{"formula": "Ac2SeSCl2", "sg": "P-4m2, #115", "xc": "HSE06 hybrid DFT", "computed band gap [eV]": 4.4}